1. surface step CH3OH* + F* → CH3O* + HF* on the (111) face of rhodium: harmonic transition-state theory on optB88-vdW//rev-vdW-DF2 (remark: the same calculation in rev-vdW-DF2 missed its lab check on barriers; a lower minimum lies just before the saddle) log10 of the forward rate constant in s⁻¹ (200 °C, per site at unit coverages) 12.4, log10 of the forward rate constant in s⁻¹ (300 °C, per site at unit coverages) 12.6, log10 of the forward rate constant in s⁻¹ (400 °C, per site at unit coverages) 12.7
2. Ti(CH3)Cl3* + AlCl3* -> Ti(CH3)Cl2* + AlCl4* on γ-TiAl(110) with Al termination: harmonic transition-state theory on RPBE//rev-vdW-DF2 (remark: further bonds break past the saddle) log10 of the forward rate constant in s⁻¹ (200 °C, per site at unit coverages) 3.2, log10 of the forward rate constant in s⁻¹ (300 °C, per site at unit coverages) 4.8, log10 of the forward rate constant in s⁻¹ (400 °C, per site at unit coverages) 6.0
3. MoO2(HBr)(NH2)* dissociation to MoO2(NH2)* + HBr* on β-Mo2N(001) (Mo/N termination): harmonic transition-state theory on RPBE//rev-vdW-DF2 (remark: only an estimate, as no saddle converged; further bonds break past the saddle) log10 of the forward rate constant in s⁻¹ (200 °C) 11.7, log10 of the forward rate constant in s⁻¹ (300 °C) 11.9, log10 of the forward rate constant in s⁻¹ (400 °C) 12.1, log10 of the backward rate constant in s⁻¹ (300 °C, per site at unit coverages) 11.3
4. the reaction CH3CH* → CH3* + CH* on Ru/Si-terminated CsCl-type RuSi(110): harmonic transition-state theory on optB88-vdW//rev-vdW-DF2 (remark: the same calculation in rev-vdW-DF2 missed its lab check on barriers) log10 of the forward rate constant in s⁻¹ (200 °C) 1.1, log10 of the forward rate constant in s⁻¹ (300 °C) 3.2, log10 of the forward rate constant in s⁻¹ (400 °C) 4.7, log10 of the backward rate constant in s⁻¹ (300 °C, per site at unit coverages) 4.5
5. surface step CCHCHCHCHCC* + O* → CCHCHCCHCC* + OH* on the (10-15) face of ruthenium: harmonic transition-state theory on rev-vdW-DF2 (remark: this method missed its lab check on barriers; the barrier may be far too high, as the path may not begin at the reactant's lowest pose) log10 of the forward rate constant in s⁻¹ (200 °C, per site at unit coverages) -1.5, log10 of the forward rate constant in s⁻¹ (300 °C, per site at unit coverages) 1.2, log10 of the forward rate constant in s⁻¹ (400 °C, per site at unit coverages) 3.1, log10 of the backward rate constant in s⁻¹ (300 °C, per site at unit coverages) 0.2
6. reaction Ta(N(CH3)2)2* → Ta(CH3NCH2)(N(CH3)2)* + H* on Si-terminated TaSi2(10-12): harmonic transition-state theory on rev-vdW-DF2 (remark: this method missed its lab check on barriers; the barrier may be too low, as DFT didn't follow the whole path) log10 of the forward rate constant in s⁻¹ (200 °C) 1.2, log10 of the forward rate constant in s⁻¹ (300 °C) 3.1, log10 of the forward rate constant in s⁻¹ (400 °C) 4.5, log10 of the backward rate constant in s⁻¹ (300 °C, per site at unit coverages) 3.0
7. SiHCH2CHCH2(ads) → CH2CHCH2(ads) + SiH(ads) on δ-Ni2Si(100) with Ni termination, axes b < a < c: harmonic transition-state theory on optB88-vdW//rev-vdW-DF2 (remark: the same calculation in rev-vdW-DF2 missed its lab check on barriers) log10 of the forward rate constant in s⁻¹ (200 °C) 5.5, log10 of the forward rate constant in s⁻¹ (300 °C) 6.8, log10 of the forward rate constant in s⁻¹ (400 °C) 7.8, log10 of the backward rate constant in s⁻¹ (300 °C, per site at unit coverages) 6.6
8. SiCl2CH2CHCH2* decomposition to CH2CHCH2* + SiCl2* on an Si-terminated MnP-type RhSi(011) slab with axes labelled so that b < a < c: harmonic transition-state theory on r2SCAN+rVV10//rev-vdW-DF2 (remark: the same calculation in rev-vdW-DF2 missed its lab check on barriers) log10 of the forward rate constant in s⁻¹ (200 °C) 8.9, log10 of the forward rate constant in s⁻¹ (300 °C) 9.9, log10 of the forward rate constant in s⁻¹ (400 °C) 10.5, log10 of the backward rate constant in s⁻¹ (300 °C, per site at unit coverages) 7.6
9. the reaction Mo(C2H5)Cl3* → Mo(C2H4)Cl3* + H* on Mo(110): harmonic transition-state theory on optB88-vdW//rev-vdW-DF2 (remark: the same calculation in rev-vdW-DF2 missed its lab check on barriers; a bond is so stretched that an adsorbate may be little more than its pieces) log10 of the forward rate constant in s⁻¹ (200 °C) 7.3, log10 of the forward rate constant in s⁻¹ (300 °C) 8.2, log10 of the forward rate constant in s⁻¹ (400 °C) 9.0
10. splitting of chemisorbed AlH2I into adsorbed AlH2 and an iodine adatom on Al-terminated Al3Ta(110): harmonic transition-state theory on r2SCAN+rVV10//rev-vdW-DF2 (remark: the same calculation in rev-vdW-DF2 missed its lab check on barriers) log10 of the forward rate constant in s⁻¹ (200 °C) 6.9, log10 of the forward rate constant in s⁻¹ (300 °C) 8.0, log10 of the forward rate constant in s⁻¹ (400 °C) 8.7, log10 of the backward rate constant in s⁻¹ (300 °C, per site at unit coverages) 11.6, log10 of the reaction probability per collision from the gas (300 °C) 0.0
11. reaction SiBr* → Br* + Si* on Si-terminated NbSi2(10-12): harmonic transition-state theory on rev-vdW-DF2 (remark: this method missed its lab check on barriers; no saddle, as the path falls straight to the products) log10 of the forward rate constant in s⁻¹ (200 °C) 7.1, log10 of the forward rate constant in s⁻¹ (300 °C) 8.0, log10 of the forward rate constant in s⁻¹ (400 °C) 8.7, log10 of the backward rate constant in s⁻¹ (300 °C, per site at unit coverages) 6.8
12. Al(CH3CH(CH2)CH3)I2* decomposition to Al(CH3CH(CH2)CH3)I* + I* over the Al/Sc-terminated (111) surface of Al3Sc: harmonic transition-state theory on optB88-vdW//rev-vdW-DF2 (remark: the same calculation in rev-vdW-DF2 missed its lab check on barriers) log10 of the forward rate constant in s⁻¹ (200 °C) 11.3, log10 of the forward rate constant in s⁻¹ (300 °C) 11.5, log10 of the forward rate constant in s⁻¹ (400 °C) 11.6, log10 of the backward rate constant in s⁻¹ (300 °C, per site at unit coverages) 10.5, log10 of the reaction probability per collision from the gas (300 °C) 0.0
13. reaction Ti(C6H6)* → Ti* + C6H6* on Si-terminated C49-TiSi2(021) (axes a < c < b): harmonic transition-state theory on optB88-vdW//rev-vdW-DF2 (remark: the same calculation in rev-vdW-DF2 missed its lab check on barriers; only an estimate, as no saddle converged) log10 of the forward rate constant in s⁻¹ (200 °C) -7.8, log10 of the forward rate constant in s⁻¹ (300 °C) -4.0, log10 of the forward rate constant in s⁻¹ (400 °C) -1.3, log10 of the backward rate constant in s⁻¹ (300 °C, per site at unit coverages) 8.5
14. Ta(NH)Cl4* → Ta(NH)Cl3* + Cl* on the N-terminated ε-TaN(10-11) surface: harmonic transition-state theory on rev-vdW-DF2 (remark: this method missed its lab check on barriers; a bond is so stretched that an adsorbate may be little more than its pieces; the path may not begin at the reactant's pose) log10 of the forward rate constant in s⁻¹ (200 °C) 11.8, log10 of the forward rate constant in s⁻¹ (300 °C) 11.9, log10 of the forward rate constant in s⁻¹ (400 °C) 11.9
15. splitting of chemisorbed SiF2 into adsorbed SiF and a fluorine adatom on Si-terminated NiSi2(111): harmonic transition-state theory on RPBE//rev-vdW-DF2 log10 of the forward rate constant in s⁻¹ (200 °C) 5.1, log10 of the forward rate constant in s⁻¹ (300 °C) 6.4, log10 of the forward rate constant in s⁻¹ (400 °C) 7.3, log10 of the backward rate constant in s⁻¹ (300 °C, per site at unit coverages) 5.9, log10 of the reaction probability per collision from the gas (300 °C) -1.6
16. the reaction CH2CHC* → CHCHC* + H* on Mo/Si-terminated tetragonal MoSi2(110): harmonic transition-state theory on rev-vdW-DF2 (remark: this method missed its lab check on barriers) log10 of the forward rate constant in s⁻¹ (200 °C) 3.4, log10 of the forward rate constant in s⁻¹ (300 °C) 5.0, log10 of the forward rate constant in s⁻¹ (400 °C) 6.2, log10 of the backward rate constant in s⁻¹ (300 °C, per site at unit coverages) 4.5
17. *NH2N → *NH2 + *N over Cu(111): harmonic transition-state theory on optB88-vdW//rev-vdW-DF2 (remark: the same calculation in rev-vdW-DF2 missed its lab check on barriers) log10 of the forward rate constant in s⁻¹ (200 °C) 0.1, log10 of the forward rate constant in s⁻¹ (300 °C) 2.3, log10 of the forward rate constant in s⁻¹ (400 °C) 3.8, log10 of the backward rate constant in s⁻¹ (300 °C, per site at unit coverages) 2.9
18. reaction dmap* → CH3N(CH3)CH2C(CH3)O* + H* on Ni/Si-terminated NiSi(111), dmap: 1-dimethylamino-2-propoxide: harmonic transition-state theory on rev-vdW-DF2 (remark: this method missed its lab check on barriers) log10 of the forward rate constant in s⁻¹ (200 °C) -0.5, log10 of the forward rate constant in s⁻¹ (300 °C) 1.8, log10 of the forward rate constant in s⁻¹ (400 °C) 3.5, log10 of the backward rate constant in s⁻¹ (300 °C, per site at unit coverages) -1.3
19. *SiBrCl2 → *SiCl2 + *Br on t-WSi2(112) (tetragonal phase, Si-terminated): harmonic transition-state theory on RPBE//rev-vdW-DF2 (remark: the saddle is mainly another motion than the bond's breaking) log10 of the forward rate constant in s⁻¹ (200 °C) 6.5, log10 of the forward rate constant in s⁻¹ (300 °C) 7.5, log10 of the forward rate constant in s⁻¹ (400 °C) 8.2, log10 of the backward rate constant in s⁻¹ (300 °C, per site at unit coverages) 5.2
20. reaction HMe-amd* → Me-amd* + H* on Al-terminated θ-CuAl2(001), HMe-amd: N,N'-dimethylacetamidine, Me-amd: N,N'-dimethylacetamidinate: harmonic transition-state theory on r2SCAN+rVV10//rev-vdW-DF2 (remark: the same calculation in rev-vdW-DF2 missed its lab check on barriers) log10 of the forward rate constant in s⁻¹ (200 °C) 3.9, log10 of the forward rate constant in s⁻¹ (300 °C) 5.7, log10 of the forward rate constant in s⁻¹ (400 °C) 7.0, log10 of the backward rate constant in s⁻¹ (300 °C, per site at unit coverages) 3.1, log10 of the reaction probability per collision from the gas (300 °C) 0.0
21. the reaction SiH3Cl* → SiH2Cl* + H* on Si-terminated CoSi2(111) precovered with 5.4 SiCl per nm², 1.12 nm² cell: harmonic transition-state theory on r2SCAN+rVV10//rev-vdW-DF2 (remark: the same calculation in rev-vdW-DF2 missed its lab check on clean surfaces' barriers; DFT didn't follow the whole path) log10 of the forward rate constant in s⁻¹ (200 °C) 5.2, log10 of the forward rate constant in s⁻¹ (300 °C) 6.3, log10 of the forward rate constant in s⁻¹ (400 °C) 7.0, log10 of the backward rate constant in s⁻¹ (300 °C, per site at unit coverages) -0.4
22. decomposition CH3O* → HCHO* + H* over Si-terminated IrSi(011), indexed with b < a < c: harmonic transition-state theory on r2SCAN+rVV10//rev-vdW-DF2 (remark: the same calculation in rev-vdW-DF2 missed its lab check on barriers) log10 of the forward rate constant in s⁻¹ (200 °C) 0.7, log10 of the forward rate constant in s⁻¹ (300 °C) 2.7, log10 of the forward rate constant in s⁻¹ (400 °C) 4.0, log10 of the backward rate constant in s⁻¹ (300 °C, per site at unit coverages) 4.6
23. the reaction BH2OC(CF3)(CHC(CF3)(O))* → BHOC(CF3)(CHC(CF3)(O))* + H* on Ir(111): harmonic transition-state theory on RPBE//rev-vdW-DF2 (remark: a bond is so stretched that an adsorbate may be little more than its pieces; the saddle has no imaginary mode on a rigid slab; the barrier may be too low, as DFT didn't follow the whole path; the barrier may be far too high, as the path may not begin at the reactant's lowest pose; the reactant is unbound in this method, so this means little) log10 of the forward rate constant in s⁻¹ (200 °C) 9.1, log10 of the forward rate constant in s⁻¹ (300 °C) 9.7, log10 of the forward rate constant in s⁻¹ (400 °C) 10.1
24. the reaction MoOBr3* → MoOBr2* + Br* on Si-terminated Mo3Si(110): harmonic transition-state theory on optB88-vdW//rev-vdW-DF2 (remark: the same calculation in rev-vdW-DF2 missed its lab check on barriers; no saddle, as the path falls straight to the products) log10 of the forward rate constant in s⁻¹ (200 °C) 12.9, log10 of the forward rate constant in s⁻¹ (300 °C) 12.9, log10 of the forward rate constant in s⁻¹ (400 °C) 12.9, log10 of the backward rate constant in s⁻¹ (300 °C, per site at unit coverages) 10.3